Formula & Symmetry & Case & Functional & Remark & Result \\
\hline
pristine TiN(100) & - & surface Ti atom (bonded to 5 N, and to Cl of the adsorbate; 0.1 Å above the adsorbate-free surface's top heavy atom) beside adsorbed atomic Cl, coverage = 0.86/nm2 & r2SCAN ΔSCF on r2SCAN+rVV10 geometries & its lab check passed, but had no case like this; its calibration, in a metal, may not carry over & core-level Ti 2p3/2 binding energy (from the Fermi level, calibrated to one measured line) 455.25 eV \\
SiH3 adsorbed on Mo(110) with a precoverage of 1.7 (CH3)3CN nm⁻² & - & 1.75 nm² of surface per periodic cell & r2SCAN+rVV10//rev-vdW-DF2 & the same calculation in rev-vdW-DF2 missed its lab check on clean surfaces; an adsorbed state may be short-lived; the clean surface's cell may differ in width & change in adsorption energy from the clean surface (positive if weaker) -0.08 eV \\
Cl-terminated Si(100)-(2×1) (one Cl per dimer atom) & - & surface Cl atom (bonded to Ga of the adsorbate; 2.6 Å above the adsorbate-free surface's top heavy atom) beside reacted GaMe3 (split into C2H6ClGa (with Cl from the slab, with no bond to the surface) and CH3 (on Si)), coverage = 0.85/nm2 & r2SCAN ΔSCF on r2SCAN+rVV10 geometries & its lab check passed, but had no case like this; other products may be lower & core-level Cl 2p3/2 binding energy (from the vacuum level of the adsorbate-free surface, calibrated to one measured line) 203.82 eV \\
Ga-Zn-O in the amorphous phase (Ga:Zn at. ratio 1:5) & - & O atom (bonded to 1 Ga and 3 Zn; 2.99 Å from the defect) at an O vacancy (charge 0; the missing O was bonded to 2 Ga and 1 Zn; nearest metals Ga at 1.4 Å, Ga at 1.6 Å, Zn at 1.7 Å, Zn at 3.3 Å and Zn at 3.4 Å) & r2SCAN & not checked against measurements; a learned potential made the glass; with the core hole its sign may differ & initial-state O 1s binding-energy shift (relative to its element's mean in the defect-free film) 0.23 eV; initial-state O 1s binding-energy shift (relative to the same atom without the defect) -0.01 eV \\
Mo(CO)6 adsorbed on α-quartz SiO2(0001) with 9.7 geminal silanols per nm² & - & coverage 0.70 per nm², intact & CCSD(T)-corrected RPA+rSE//r2SCAN+rVV10 & not checked against measurements & adsorption energy (negative if bound) -0.50 eV \\
rutile TiO2 with 2 Sc_Ti and 1 V_O per 8-f.u. cell & - & (101) epilayer commensurately strained on RuO2, most stable atomic arrangement identified, sp. gr. P1, crystallographic axes of ideal rutile & LDA & the same calculation in r2SCAN+rVV10 missed its lab check; r2SCAN+rVV10 missed a lab check of how strain shifts anatase's soft mode; undoped rutile TiO2 comes out much too soft & soft-mode frequency along a 222 cm-1; soft-mode frequency along b 222 cm-1; soft-mode frequency along c 279 cm-1; soft-mode share of the ionic permittivity along a 0.15; soft-mode share of the ionic permittivity along b 0.19; soft-mode share of the ionic permittivity along c 0.21 \\
Ir & Fm-3m & interstitial B & PBEsol & not checked against measurements & formation energy relative to that of B's most stable site 0.00 eV \\
dissociative ionization of gaseous Rh(CO)2(NO) by electron impact to give Rh(CO)(NO) + CO⁺ + 2 e⁻ & - & - & B2GP-PLYP-D3(BJ)//ωB97X-D3(BJ) & not checked against measurements & thermochemical threshold energy at 0 K 15.06 eV \\
gas-phase dissociative electron attachment e⁻ + Bi(NMe2) → Bi⁻ + NMe2 & - & - & ωB97M-V//ωB97X-D3(BJ) & not checked against measurements; a ground state's spin is unsure & thermochemical threshold energy at 0 K 0.42 eV \\
Al(CH3)3I adsorbed on the Cu (111) facet & - & - & r2SCAN+rVV10//rev-vdW-DF2 & the same calculation in rev-vdW-DF2 missed its lab check; an adsorbate has partly split & formation energy (against Al(s), CH4(g), HI(g) and H2(g)) -0.52 eV \\
gaseous Mo(NCMe) & - & name: (acetonitrile)molybdenum & ωB97M-V//ωB97X-D3(BJ) & - & change in the cation's energy on relaxing from the neutral's geometry (the cation is rearranged) -1.62 eV \\
the gas-phase dissociative electron attachment e⁻ + AlH3(py) → AlH2(py) + H⁻ & - & py: pyridine & ωB97M-V//ωB97X-D3(BJ) & not checked against measurements & thermochemical threshold energy at 0 K 2.62 eV \\
amorphous HfO2 with 6.7 OH/nm² & - & reaction [C2F3O2]* + HfCl4 → Cl* + [C2F3O2]HfCl3* at a full inhibitor layer of CF3COOH (bound by CF3COOH + OH* → C2O2F3* + H2O; 4.2 per nm²), less one molecule per cell,, cell footprint 1.19 nm², gas pressure set to 10 Pa & transition-state theory on ωB97M-V//r2SCAN+rVV10 & not checked against measurements; an unconfirmed saddle; one patch of a glass that a learned potential made; with estimated vibrations & log10 of the rate constant of the reaction from the adsorbed state in s⁻¹ (250 °C) 6.9 \\
InAl7N8 & Cm & Ir on Al's site, an ordered alloy, on the 4b site with 4 N neighbours at a mean 1.90 Å & HSE06 & - & zero phonon line (electron capture at charge +1) 2.47 eV; relaxation energy (electron capture at charge +1) 0.69 eV; mean phonon energy (electron capture at charge +1) 84 meV; lower bound on the Huang Rhys factor (electron capture at charge +1) 8.2; classical barrier to nonradiative capture (electron capture at charge +1) 1.15 eV; emission peak if radiative (electron capture at charge +1) 1.78 eV \\
Br_S in free-standing monolayer 2H-WS2 & - & - & r2SCAN+rVV10 & not checked against measurements & formation energy when neutral (from solid Br and α-S) 2.24 eV \\
the gas-phase ion-pair formation e⁻ + MnOF2 → MnOF⁺ + F⁻ + e⁻ & - & - & CCSD(T)//ωB97X-D3(BJ) & not checked against measurements; some of this molecule's thresholds have a large triples correction; spin-contaminated & thermochemical threshold energy at 0 K 11.26 eV \\
non-crystalline In–Ga–Zn oxide with [In]:[Ga]:[Zn] = 5:1:6 & - & O atom (neighbours Zn at 1.93 Å (which has 4 O), Zn at 1.95 Å (3 O), In at 2.06 Å (4 O); 3.0 Å from the defect) at an O vacancy holding one H (charge -1; as H on metal; the missing O was bonded to 1 In, 1 Ga and 1 Zn; nearest metals Ga at 1.8 Å, Zn at 2.1 Å, In at 2.7 Å, In at 3.0 Å and Zn at 3.0 Å) & r2SCAN & such values missed their lab check; a learned potential made the glass; it may ionize in a larger cell; metals trap two of the electrons, and in HSE06 such forms are almost never as stable as charge +1; includes a lasting rearrangement of the glass & quadrupole coupling C_Q of ¹⁷O 2.92 MHz; field-gradient asymmetry η 0.83 \\
an isolated pair of neutral He and Sn atoms & - & lowest electronic state found, relative to the separate atoms & scalar-relativistic ωB97M-V & not checked against measurements & interaction energy (0.1 Å apart) 6729.4 eV; interaction energy (0.125 Å apart) 4645.2 eV; interaction energy (0.15 Å apart) 3383.4 eV; interaction energy (0.2 Å apart) 2013.9 eV; interaction energy (0.25 Å apart) 1306.0 eV; interaction energy (0.3 Å apart) 877.4 eV \\
amorphous Si40C44H60 (SiC:H, [H] = 42 at.%) & - & reaction Si-H + HCl → Si-Cl + H2 of one molecule with one Si-H bond, at one 1.49 Å bond picked for a low transition state and for a low product, with the attacked Si bonded to 1 H and 3 C, and the leaving H to 1 Si & r2SCAN on r2SCAN+rVV10 geometries & not checked against measurements; the glass is a bond-switching model & energy of the molecule beside the bond before it reacts (relative to the free gas and the empty glass) 0.34 eV \\
low-density a-InGaZnO4 (ρ = 5.24 g/cm³) & - & Ga atom (bonded to 4 O; 2.99 Å from the defect) at interstitial H (charge -1; as H on metal; nearest metals Zn at 1.6 Å, Zn at 1.7 Å, Ga at 3.0 Å, In at 3.1 Å and Zn at 3.1 Å) & HSE06 on r2SCAN geometries & such values missed their lab check; a learned potential made the glass; usually not the lowest form at this charge; includes a lasting rearrangement of the glass & quadrupole coupling C_Q of ⁷¹Ga 19.8 MHz \\
gas-phase reaction Rh(OAc)3 → Rh(OAc)2 + OAc & - & - & ωB97M(2)//PBE0-D3(BJ) & not checked against measurements & bond dissociation enthalpy at 298 K 318.3 kJ/mol \\
β-Ga2O3 & - & C_O-C_O associate, charge -1, spin 1/2, on the O site with 3 Ga at a mean 1.87 Å and the O site with 3 Ga at a mean 1.87 Å, about C2h symmetry, nucleus: Ga with 3 O at 1.85 to 1.87 Å and 1 C at 1.99 Å, 1.99 Å from the atom with the most spin, mean of 4 alike & HSE06 & the isotropic part lacks core polarization & principal ⁶⁹Ga hyperfine value (smallest in size) 503 MHz; principal ⁶⁹Ga hyperfine value (middle in size) 504 MHz; principal ⁶⁹Ga hyperfine value (largest in size) 591 MHz \\
β-Si3N4(0001) with 6.0 NH2 and 6.0 NH per nm² & - & reaction N-SiH2(NEt2)* + NH2 → N-SiH(NEt2)* + NH3 (hydrogen abstraction by a radical; following N-H* + SiH2(NEt2)2 → N-SiH2(NEt2)* + HNEt2; the grafted Si is bonded to one NH of the surface), 1.50 nm² cell & HSE06-D3(BJ)//r2SCAN+rVV10 with a ωB97M-V cluster correction & not checked against measurements; no other adsorption site was searched & adsorption energy before reaction (negative if bound) -0.23 eV \\
clean Ru(0001) surface & - & band of the skeletal bend at N bonded to two C and two Ru (mixed with the rock of CH3 bonded to N; symmetric Ru-N stretch of N bonded to two C and two Ru; the highest in wavenumber of 3 such; one mode per cell) at the reacting site before the step NMe2* + H* → HNMe2 (earlier: HNMe2 dissociates at a bond to H), cell covering 1.0 square nanometres & r2SCAN+rVV10 & not checked against measurements & infrared intensity (per cell, field normal to the surface) 0.3 km/mol \\